Simulation summary

r2SCAN+rVV10 run on Cs₂MnAlC₆N₆ (space group Fm3̄m, no. 225) finished: shear modulus = 27 GPa, Young's modulus of elasticity = 72 GPa